First-principles data

* interstitial O in a stack of amorphous HfO2 and amorphous SiO2 between TiN(001) electrodes with 1.7 more O per nm², 9.4 Å from the electrode's outer plane at interface 1 (with the amorphous HfO2) and 2.8 Å from the boundary between the oxides, in the amorphous HfO2, 8.6×10¹³ per cm²: LAK (remark: one site in one model; includes another atom's leaving its site) number of Bader electrons that the electrode gains from the defect -0.96, Bader charge of the O atom -1.39 e
* Cl_O substitution in the TiN(001)/amorphous Ta₂O₅/TiN(001) sandwich containing 5.2 extra O per nm², 2.2 Å from the electrode's outer plane at interface 1, at a site bonded to 1 Ta + 1 Ti, 8.6×10¹³ per cm²: r2SCAN (remark: one site in one model) number of Bader electrons that the electrode gains from the defect 0.39, length of the Cl atom's shortest bond, to Ta 2.360 Å, Bader charge of the Cl atom -0.62 e
* Ge_Hf defect in a Mo(110)/monoclinic HfO₂(010)/Mo(110) capacitor (O excess of 5.6 nm⁻²), 2.8 Å from the electrode's outer plane at interface 1, at a site bonded to 7 O, 9.4×10¹³ per cm²: r2SCAN (remark: one site in one model; includes another atom's leaving its site) number of Bader electrons that the electrode gains from the defect -0.89, length of the Ge atom's shortest bond, to O 1.900 Å, Bader charge of the Ge atom 1.38 e